{"formula": "amorphous Ga-Zn oxide (Ga:Zn = 5:1)", "case": "Ga atom (neighbours O at 1.81, 1.82 and 1.84 Å; H at 1.59 Å; nearest metal Ga at 3.04 Å; 1.59 Å from the defect) at an O vacancy holding two H (charge 0; as two H on metals; the missing O was bonded to 3 Ga; nearest metals Ga at 1.7 Å, Ga at 1.9 Å, Ga at 2.0 Å, Ga at 3.2 Å and Zn at 3.2 Å)", "xc": "r2SCAN ΔSCF", "remark": "not checked against measurements; a learned potential made the glass; includes a lasting rearrangement of the glass", "Ga 2p binding energy relative to the average for gallium in the defect-free film [eV]": 0.19}
{"formula": "amorphous Ga2O3", "case": "nearest metal to an H on metal at an O vacancy holding two H (charge 0)", "xc": "LAK ΔSCF on r2SCAN geometries", "remark": "not checked against measurements; a learned potential made the glass", "ΔE_B(Ga 2p) relative to the Ga average in the defect-free film (mean of 16 sites where the atom is Ga) [eV]": -0.07, "lowest Ga 2p binding energy shift among 16 Ga sites with respect to the Ga average in the defect-free film [eV]": -0.84, "E_b(Ga 2p, highest of 16 Ga sites) − E_b(Ga 2p, defect-free film mean) [eV]": 0.64, "intersite spread in the chemical shift of the Ga 2p photoelectron binding energy (1σ, restricted to the 16 sites where that atom is Ga) [eV]": 0.39, "mean Ga 2p binding-energy shift of the 7 sites coordinated by 3 O and 1 H, referenced to the mean for Ga in the defect-free film [eV]": -0.13, "mean Ga 2p binding-energy shift of the 7 sites coordinated by 4 O and 1 H, referenced to the mean for Ga in the defect-free film [eV]": 0.00}